Simulation summary

crystal  system  method  remark  negative of the energy of occupied level 11 relative to vacuum, counted from the highest, degenerate levels grouped [eV]  negative of the energy of occupied level 12 relative to vacuum, counted from the highest, degenerate levels grouped [eV]  negative of the energy of occupied level 13 relative to vacuum, counted from the highest, degenerate levels grouped [eV]
gaseous B(SiCl3)Cl2  name: dichloro(trichlorosilyl)borane  G0W0@ωB97X-D3(BJ)//ωB97X-D3(BJ)  not checked against measurements  25.7  26.5  26.9